{"formula": "monoclinic zirconium oxide", "sg": "P21/c, no. 14", "case": "Si_Zr-Si_Zr pair, charge -1, spin 1/2, about C1 symmetry, nucleus: Zr with 7 O at 2.08 to 2.46 Å, with the most spin", "xc": "DD-PBE0 on HSE06 geometries", "remark": "hardly checked against measurements for such a metal; this charge is never the stable one; much of the isotropic part may be the PAW potential's error; the isotropic part is numerically unsure by about 3 MHz; the orbital term is left out, and may be large; the isotropic part lacks core polarization", "⁹¹Zr isotropic hyperfine coupling constant [MHz]": 58.8}
{"formula": "freestanding Hf0.5Zr0.5O2 membrane with (-111) faces and 6 cation layers, derived from the monoclinic P21/c polymorph", "case": "plane-by-plane Hf–Zr alternation, no passivation, Nd_Hf ×2 and V_O ×1 per 44 Å², dopants in the outermost cation plane", "xc": "PBEsol on r²SCAN+rVV10 geometries", "remark": "not checked against measurements", "Nd incorporation energy from hexagonal Nd2O3 with monoclinic HfO2 formed [eV per Nd]": -0.476, "E_vac offset change vs. undoped film (dopant-side face − far face) [eV]": -1.32}
{"formula": "alpha-cristobalite SiO2 (101) surface carrying 4.9 × 10¹⁴ single silanols/cm²", "case": "those unreacted O-H bonds that were held in place (5 per cell) around the step O-H* + Hf(MeCp)2Me(OMe) → O-Hf(MeCp)2(OMe)* + CH4, in-plane cell area of 1.6 nm²", "xc": "finite-field PBEsol", "remark": "not checked against measurements; another conformer than in r2SCAN+rVV10; each bond is taken as a local mode", "total IR absorption intensity of these bonds' stretches in the step's initial state (E-field along the surface normal) [km/mol]": 35}
{"formula": "diamond-cubic Ge", "sg": "Fd-3m", "case": "Co on Ge's site, at the measured lattice, charge 0, spin 1/2, about C3v symmetry, nucleus: Ge with 1 Co at 2.38 Å and 3 Ge at 2.44 to 2.47 Å, 2.38 Å from the atom with the most spin, mean of 3 alike", "xc": "HSE06 hybrid DFT", "remark": "may be spin-contaminated; the isotropic part lacks core polarization", "⁷³Ge principal hyperfine coupling constant of smallest magnitude [MHz]": -0.36, "principal HFCC A(⁷³Ge), intermediate in magnitude [MHz]": -0.94, "principal ⁷³Ge HFCC of greatest magnitude [MHz]": 23.6}
{"formula": "amorphous In-Ga-Zn oxide (In:Ga:Zn = 1:1:4)", "case": "Ga atom (with a share of the trapped electrons; neighbours O at 1.81, 1.84 and 1.87 Å; nearest metal In at 2.65 Å; 2.96 Å from the defect) at interstitial H (charge -1; as a hydroxyl; nearest metals Zn at 2.5 Å, Zn at 2.7 Å, Zn at 2.8 Å, Zn at 2.8 Å and Ga at 3.0 Å)", "xc": "r2SCAN meta-GGA", "remark": "a learned potential made the glass; metals trap two of the electrons, and in HSE06 such forms are almost never as stable as charge +1", "change in s-orbital occupation in the atomic sphere relative to the same atom in the defect-free structure": 0.05}
{"formula": "α-aluminium oxide", "case": "Ca_Al-F_O pair, charge +2, spin 1, about C1 symmetry, nucleus: O with 4 Al at 1.88 to 2.13 Å and 1 O at 2.14 Å, 7.11 Å from the atom with the most spin", "xc": "DD-PBE0 on HSE06 geometries", "isotropic hyperfine interaction with the oxygen-17 nucleus [MHz]": -31.7, "axial component of the ¹⁷O hyperfine tensor, (A∥ − A_iso)/2 [MHz]": -41.1, "¹⁷O quadrupole coupling constant [MHz]": -8.80, "atomic spin population (Voronoi partitioning) [electrons]": 0.498}
{"formula": "the reaction NiCl2* → NiCl* + Cl* on Si-terminated NiSi2(111) precovered with 6.1 I per nm²", "case": "1.15 nm² cell", "xc": "harmonic transition-state theory on r²SCAN+rVV10//rev-vdW-DF2", "remark": "the same calculation in rev-vdW-DF2 missed its lab check on clean surfaces' barriers; an adsorbed state may be short-lived; further bonds break past the saddle", "log₁₀(k_−1/s⁻¹), reverse step, per site with θ = 1 for each reacting adsorbate, T = 300 °C": 8.8}
{"formula": "surface reaction SiHCl3(a) → SiHCl2(a) + Cl(a) on the Si termination of CoSi2(111) in the presence of 16.1 preadsorbed Si atoms per nm²", "case": "in-plane cell area 1.12 nm²", "xc": "rev-vdW-DF2", "d(Cl–Si) at the transition state for the bond being cleaved [angstrom]": 2.26, "magnitude of the imaginary frequency at the transition state in the rigid-slab approximation [1/cm]": 64, "total net Bader charge of the adsorbed species in the TS geometry [e]": -0.48, "zero-point energy correction to the forward activation energy [eV]": -0.03}
{"formula": "gaseous Si(NMe2)2", "case": "name: bis(dimethylamido)silicon", "xc": "binary-encounter-Bethe (BEB) theory on G0W0 levels//ωB97X-D3(BJ)", "remark": "not checked against measurements", "electron collisional ionisation rate coefficient in a Maxwellian plasma with kT_e = 2 eV [m³/s]": 9.4e-16, "electron collisional ionisation rate coefficient in a Maxwellian plasma with kT_e = 3 eV [m³/s]": 6e-15, "electron collisional ionisation rate coefficient in a Maxwellian plasma with kT_e = 5 eV [m³/s]": 3.3e-14, "electron collisional ionisation rate coefficient in a Maxwellian plasma with kT_e = 10 eV [m³/s]": 1.5e-13}
{"formula": "hexagonal niobium mononitride", "sg": "P-6m2, no. 187", "case": "point defect Pd_Nb", "xc": "optB86b-vdW on r²SCAN geometries", "remark": "not checked against measurements", "Pd impurity formation energy, referenced to bulk Pd and bulk Nb [eV]": 3.88}
{"formula": "layered hexagonal (held flat) AlN with Zn on 16.7% of the cation sites and Hf on 16.7% of the cation sites", "case": "clamped to the wurtzite phase's (0001) plane at +1% biaxial strain, one quasi-random Al32Zn8Hf8N48 cell", "xc": "r²SCAN+rVV10", "remark": "not checked against measurements", "a-axis length [angstrom]": 3.246, "unit-cell parameter c [angstrom]": 4.551}
{"formula": "H interstitial in amorphous In-Ga-Zn-O (In:Ga:Zn = 3:1:2)", "case": "simulation cell of 168 atoms, sample ID 7, Fermi level at the conduction band bottom, energies vs. ½H2", "xc": "HSE06 hybrid DFT", "remark": "a learned potential made the glass; the activation energy is too high, to judge by measurements", "formation energy of the most stable site plus percolation barrier for migration, charge +1 [eV]": 0.04}
{"formula": "gallium(III) nitride", "case": "Cd_Ga-H_i pair, lowest-energy structure taken separately for each charge", "xc": "HSE06 hybrid DFT", "remark": "not checked against measurements", "change in defect formation energy at -1.5% volumetric strain under hydrostatic deformation, charge state 0 [meV]": 209, "change in defect formation energy at +1.5% volumetric strain under hydrostatic deformation, charge state 0 [meV]": -204, "formation energy at -2% (001) biaxial strain relative to the unstrained crystal, q = 0 [meV]": 382, "formation energy at +2% (001) biaxial strain relative to the unstrained crystal, q = 0 [meV]": -400, "formation energy at -1% strain under [100] uniaxial stress relative to the unstrained crystal, charge state 0, energetically most favourable orientation [meV]": 52, "formation energy at +1% strain under [100] uniaxial stress relative to the unstrained crystal, charge state 0, energetically most favourable orientation [meV]": -94}
{"formula": "AlN(10-10), with one NH2 on each top Al and one H on each top N", "case": "band of the antisymmetric Al-N stretch of NH bonded to three Al (2 modes per cell) at the reacting site after the step N-H* + N-Hf(NH2)3* → (N)2Hf(NH2)2* + NH3 (earlier: HfCl4 binds at N-H and loses Cl as HCl, then NH3 replaces the grafted group's Cl with NH2, releasing HCl (three times)), 0.9 nm² cell", "xc": "r²SCAN+rVV10", "remark": "the product may have lower forms; less sure, as it couples to atoms that were held", "ω_harm (lowest mode of the band) [1/cm]": 681, "max. harmonic freq. in the band [1/cm]": 687}
{"formula": "acetic acid adsorbed on Si(111), with one OH on each top Si atom", "case": "molecular adsorption, coverage 0.87 nm⁻²", "xc": "ωB97M-V//r²SCAN+rVV10", "remark": "not checked against measurements; an idealized termination", "adsorption energy E_ads (negative = exothermic) [eV]": -0.77}
{"formula": "a-GaZnO (Ga:Zn = 5:1)", "case": "O atom (bonded to 2 Ga and 1 Zn; 3.37 Å from the defect) at an O vacancy (charge +2; the missing O was bonded to 3 Ga; nearest metals Ga at 2.0 Å, Ga at 2.2 Å, Ga at 2.2 Å, Ga at 3.1 Å and Ga at 3.6 Å)", "xc": "HSE06 on r²SCAN geometries", "remark": "such values missed their lab check; a learned potential made the glass", "¹⁷O C_Q [MHz]": 5.37}
{"formula": "gas-phase oxygen transfer Ir(Me-amd)(CO)2 + N2O → IrO(Me-amd)(CO)2 + N2", "case": "Me-amd: N,N'-dimethylacetamidinate", "xc": "ωB97X-D3(BJ)", "first reactant's Hirshfeld charge on iridium [e]": 0.06, "second reactant's reacting N–O bond length [angstrom]": 1.18, "Mayer bond order in reactant 2 of the N–O bond involved in the reaction": 1.74, "Hirshfeld charge of the reacting N atom in the second reactant [e]": 0.22}
{"formula": "a regular As-As bond near the interface of Al2O3 on As-terminated In0.5Ga0.5As(001)", "case": "1.2 Å into the In0.5Ga0.5As from interface 2, the lower As-terminated (001) face of In0.5Ga0.5As against Al2O3, total charge 0, reaction: among the atoms of As-As + HF, a step that breaks As-H, As-As and Al-F and forms As-As, As-H, Al-O, Al-F, O-Al and Al-F", "xc": "r2SCAN meta-GGA", "remark": "one path at one site in one model; a more direct path may be much lower; not checked against measurements", "E_TS relative to neutral site + HF(g) [eV]": 0.25}
{"formula": "β-Si3N4(0001) with surface group densities of 6.0 nm⁻² for OH and 6.0 nm⁻² for NH", "case": "etch step (*N)2SiF2 + HCl(g) → (*N)SiClF2 + *NH (HCl breaking the Si-N back bond; once the site has reacted with 1 HF; the site also has a dative bond to *NH2), simulation cell of 1.50 nm²", "xc": "RPBE//r²SCAN+rVV10", "remark": "not checked against measurements; a proton is already shared or passed in the adsorbed state; other bonds change too; the surface is metastable, as it has a lower form", "energy change on adsorption of the intact reactant (negative if bound) [eV]": -0.02}
{"formula": "clean GaAs(110)", "case": "reaction H2S(g) → SH* + H* (dissociative adsorption; SH goes to the Ga atom and H to the As atom) at two top atoms that face each other across a trough (bare Ga and bare As), 1.35 nm² cell", "xc": "transition-state theory on RPBE//r²SCAN+rVV10", "remark": "r2SCAN+rVV10 missed its lab check on barriers", "log10 of the number of barrier crossings per second per free site from the gas at 1 Torr, 400 °C": 1.3, "log10 of the number of barrier crossings per second per free site from the gas at 1 Torr, 550 °C": 1.4, "log10 of the number of barrier crossings per second per free site from the gas at 1 Torr, 700 °C": 1.5}
{"formula": "aqueous Ge–Si oxidation reaction between H2O2 and the GeH(OH)2–SiH3 molecular cluster model of SiGe", "case": "3 further explicit waters, etchant at 1 mol/L, a second alternative to the lowest path found, multistep oxidation", "xc": "ωB97M-V/C-PCM//B3LYP-D4", "remark": "this method missed its lab check; rough, as a constrained structure stands in for a saddle; ωB97M-V's barriers for Ge and SiGe are far above those from measured etch rates", "Gibbs energy of activation at 25 °C taken as the largest increase from the reactants or any preceding minimum [kJ mol⁻¹]": 86.6}
{"formula": "pristine bixbyite-type In2O3(111)", "case": "C atom (bonded to 3 H and N; C-N 1.46 Å; one of 5 alike) of intact adsorbed HfCp(NMe2)3, surface coverage 0.56 nm⁻²", "xc": "HSE06 ΔSCF on r²SCAN+rVV10 geometries", "remark": "not checked against measurements; at best metastable, as a reacted form is lower", "shift in C 1s core-electron binding energy (CEBE) from C coordinated to 3 H and one N in an isolated HfCp(NMe2)3 molecule [eV]": 0.33}
{"formula": "In-Ga-Zn oxide (amorphous, 2:3:1 metal atomic ratio)", "case": "Zn atom (bonded to 3 O at 1.83 to 1.94 Å), quenched, defect-free, sample ID 6", "xc": "r2SCAN meta-GGA", "remark": "such values missed their lab check; a learned potential made the glass", "⁶⁷Zn quadrupolar coupling constant C_Q [MHz]": 57.4, "EFG asymmetry parameter η": 0.45}
{"formula": "clean wurtzite ZnO(10-10)", "case": "ordered monolayer of the phosphonic acid C11H25O3P (R-PO(OH)2 → RPO3H* + H*, R = undecyl, H* on a surface anion), grafting density 2.39 molecules/nm², 2 per simulation cell", "xc": "BEEF-vdW on rev-vdW-DF2 geometries", "remark": "this kind of calculation missed its lab check; such changes were mostly too negative; protons moved, so the layer isn't quite the equation's product", "Φ_coated − Φ_uncoated (step in E_vac at zero band bending) [eV]": -0.03}